First-principles data

compound, space group, theory, remark, ΔH_f [eV/atom]
Nb-Al compound Nb2Al, #139, HSE06, -, -0.22
TlCoF3 (thallium cobalt fluoride), #123, optB86b-vdW, -, -1.82
SrGaAlS4 (strontium gallium aluminum sulfide), #125, r2SCAN+D3(BJ)-ATM, -, -1.59
MgGa2Se4, R3m, SevenNet-0 (machine-learned potential), -, -0.65
Y-Cu-Al compound Y3Cu4Al2, #12, PET-OMat-S (machine-learned potential), -, -0.36
PbGe3Te4, #221, PBEsol, -, -0.10
Nb-W-Mo compound Nb2WMo6, #12, SevenNet-l3i5 (machine-learned potential), -, -0.08
Sc-Ru-Ir-Pb compound Sc3RuIr2Pb3, #189, r2SCAN, -, -0.54
InSnSb (indium tin antimonide), #8, PBEsol, -, -0.01
V6C3O, #146, PBEsol, -, -0.83
ZnN2 (zinc nitride), #12, r2SCAN, -, 0.27
Nb2WSiGe5, #5, LDA, doubtful: it includes the strain energy of another functional's geometry, -0.32
CH3PbNO, Pnma, SCAN+rVV10, doubtful: it includes the strain energy of another functional's geometry, 0.02
Cr-Pt compound Cr3Pt5, #123, PET-OMat-S (machine-learned potential), doubtful: it relaxed to a cell whose proportions differ from the given one's by over 8%, -0.22
ordered Cs0.5Na0.5Mg0.5Cd0.5Bi, #25, r2SCAN, -, -0.47
SrCF, C2/m, MS2, doubtful: it includes the strain energy of another functional's geometry, -1.96
Yb2H3Br, P-3m1, r2SCAN, -, -1.26
Ni2AgSn2, P3m1, PBEsol, -, -0.20
Mg2Zn3S5, I-4m2, PBEsol+D3(BJ), -, -1.18
Pt10PbGe, Pmmm, HSE06, -, -0.18
FrRbMnF5 (francium rubidium manganese fluoride), #47, r2SCAN+rVV10, -, -3.05
YAuZn2Ge, I4mm, WC, -, -0.57
CsAg2AuS2, C2/c, MACE-MPA-0 (machine-learned potential), -, -0.49
BaAg2GeSe4, I-42m, PBEsol, -, -0.68